Calculated properties

Task: estimate the ωB97X-D3(BJ) result for gaseous Sc(NCO)3 (name: tris(isocyanato)scandium).
Answer: Sc-N distance (center to ligand) 1.981 Å and N-Sc-N angle 120 degrees

Task: estimate the ωB97X-D3(BJ) result for the homogeneous gas-phase ligand metathesis ScCl<sub>3</sub> + SiH<sub>3</sub>N(CH<sub>3</sub>)<sub>2</sub> → Sc(N(CH<sub>3</sub>)<sub>2</sub>)Cl<sub>2</sub> + SiH<sub>3</sub>Cl.
Answer: Sc-N distance (new bond in the first product) 1.93 Å, Sc-N Mayer bond order (new bond in the first product) 1.08, Hirshfeld charge on the Sc in the first product 0.68 e, Si-Cl distance (new bond in the second product) 2.05 Å, Si-Cl Mayer bond order (new bond in the second product) 1.13 and Hirshfeld charge on the Si in the second product 0.34 e

Q: What does PBE0-D3(BJ) give for gaseous Sc(NMe2)3?
A: The Sc-N distance (centre to ligand) is 2.002 Å, the intrinsic atomic orbital charge on the central Sc is 1.33 e and the Bader charge on the central Sc is 1.96 e.

Task: estimate the PBE0-D3(BJ) result for gaseous Sc(NHMe)3.
Answer: Sc-N distance (centre to ligand) 1.996 Å, intrinsic atomic orbital charge on the central Sc 1.35 e and Bader charge on the central Sc 1.98 e

Q: What does ωB97X-D3(BJ) give for the gas-phase ligand exchange Sc(N(CH3)2)3 + AlH3 → ScH(N(CH3)2)2 + AlH2(N(CH3)2)?
A: The Sc-N distance (reacting bond in the first reactant) is 2.00 Å, the Sc-N Mayer bond order (reacting bond in the first reactant) is 0.88, the Hirshfeld charge on the Sc in the first reactant is 0.68 e, the Al-H distance (reacting bond in the second reactant) is 1.59 Å, the Al-H Mayer bond order (reacting bond in the second reactant) is 0.95 and the Hirshfeld charge on the Al in the second reactant is 0.49 e.

Task: estimate the PBE0-D3(BJ) result for gaseous Sc(Me-amd)Cp2 (Me-amd: N,N'-dimethylacetamidinate).
Answer: Sc-N distance (centre to ligand) 2.175 Å, shortest Sc-C distance (centre to ligand) 2.480 Å, longest Sc-C distance (centre to ligand) 2.501 Å, intrinsic atomic orbital charge on the central Sc 1.29 e and Bader charge on the central Sc 1.90 e